GGA-PBEsol gives C_O in α-alumina in R-3c (neutral, 2 unpaired electrons) an on-site force constant of C along the softest direction of 6.1 eV/Å², an on-site IFC of C (intermediate axis) of 15.4 eV/Å² and an on-site force constant of C along the stiffest direction of 28.8 eV/Å².